compound; space group; method; result
RbNa₂PO₄; I4̄2m; r²SCAN+SOC; "spin splitting ΔEVB 0.00 meV; conduction-electron spin splitting 0.00 meV"
CaSeO4; I41/amd; r²SCAN+SOC; "spin splitting ΔEVB 0.00 meV; linear-in-k valence-band spin-splitting parameter 0.00 eV Å; conduction-electron spin splitting 0.00 meV; SOC-induced spin-splitting parameter α (conduction band) 0.00 eV Å"
Al(NO₃)₃·6H₂O; C2/c; r²SCAN+SOC; "spin splitting ΔEVB 0.00 meV; linear-in-k valence-band spin-splitting parameter 0.00 eV Å; conduction-electron spin splitting 0.00 meV; SOC-induced spin-splitting parameter α (conduction band) 0.00 eV Å"
K₂HgTeSe; P2₁/m; r²SCAN+SOC; "spin splitting ΔEVB 0.00 meV; linear-in-k valence-band spin-splitting parameter 0.00 eV Å; conduction-electron spin splitting 0.00 meV; SOC-induced spin-splitting parameter α (conduction band) 0.00 eV Å"
C₁₆H₁₅BrN₂S₂; P1̄; r²SCAN+SOC; "spin splitting ΔEVB 0.00 meV; linear-in-k valence-band spin-splitting parameter 0.00 eV Å; conduction-electron spin splitting 0.00 meV; SOC-induced spin-splitting parameter α (conduction band) 0.00 eV Å"
C₁₃H₁₂Br₂N₂OZn; P1̄; r²SCAN+SOC; "spin splitting ΔEVB 0.00 meV; linear-in-k valence-band spin-splitting parameter 0.00 eV Å; conduction-electron spin splitting 0.00 meV; SOC-induced spin-splitting parameter α (conduction band) 0.00 eV Å"
SrAgAsO₄; Imma; r²SCAN+SOC; "spin splitting ΔEVB 0.00 meV; linear-in-k valence-band spin-splitting parameter 0.00 eV Å; conduction-electron spin splitting 0.00 meV; SOC-induced spin-splitting parameter α (conduction band) 0.00 eV Å"
Cs₂PbO₃; Cmcm; r²SCAN+SOC; "spin splitting ΔEVB 0.00 meV; linear-in-k valence-band spin-splitting parameter 0.00 eV Å; conduction-electron spin splitting 0.00 meV; SOC-induced spin-splitting parameter α (conduction band) 0.00 eV Å"
In₄SnSe₇; Pc; r²SCAN+SOC; "spin splitting ΔEVB 3 meV; conduction-electron spin splitting 0.00 meV; SOC-induced spin-splitting parameter α (conduction band) 0.10 eV Å"
Cs₂Pt(CN)₄; Imma; r²SCAN+SOC; "spin splitting ΔEVB 0.00 meV; linear-in-k valence-band spin-splitting parameter 0.00 eV Å; conduction-electron spin splitting 0.00 meV; SOC-induced spin-splitting parameter α (conduction band) 0.00 eV Å"
NaCeO(AsO4); C2/c; r²SCAN+SOC; "spin splitting ΔEVB 0.00 meV; linear-in-k valence-band spin-splitting parameter 0.00 eV Å; conduction-electron spin splitting 0.00 meV; SOC-induced spin-splitting parameter α (conduction band) 0.00 eV Å"
C₅H₁₁Cl₂O₃V; P1̄; r²SCAN+SOC; "spin splitting ΔEVB 0.00 meV; linear-in-k valence-band spin-splitting parameter 0.00 eV Å; conduction-electron spin splitting 0.00 meV; SOC-induced spin-splitting parameter α (conduction band) 0.00 eV Å"
ZnWN₂; P6₃/mmc; r²SCAN+SOC; "spin splitting ΔEVB 0.00 meV; linear-in-k valence-band spin-splitting parameter 0.00 eV Å; conduction-electron spin splitting 0.00 meV; SOC-induced spin-splitting parameter α (conduction band) 0.00 eV Å"
C₆H₁₆Ag₂Br₄N₂; P2₁/c; r²SCAN+SOC; "spin splitting ΔEVB 0.00 meV; linear-in-k valence-band spin-splitting parameter 0.00 eV Å; conduction-electron spin splitting 0.00 meV; SOC-induced spin-splitting parameter α (conduction band) 0.00 eV Å"
Ba₂LaInS₅; Cmc2₁; r²SCAN+SOC; "spin splitting ΔEVB 0.00 meV; conduction-electron spin splitting 0.00 meV; SOC-induced spin-splitting parameter α (conduction band) 0.05 eV Å"
Fr₂Li₃Br₅; C2/m; r²SCAN+SOC; "spin splitting ΔEVB 0.00 meV; linear-in-k valence-band spin-splitting parameter 0.00 eV Å; conduction-electron spin splitting 0.00 meV; SOC-induced spin-splitting parameter α (conduction band) 0.00 eV Å"